Computed values

Cr2MgO7 (Pa-3, no. 205) was studied in NEVPT2, where its Ni(II) ³T2 crystal-field band energy equals 1.16 eV, its Ni²⁺ ³A_2 → ³T_1(F) transition energy equals 1.95 eV and its Ni(II) ³T1(P) d–d band energy equals 3.55 eV.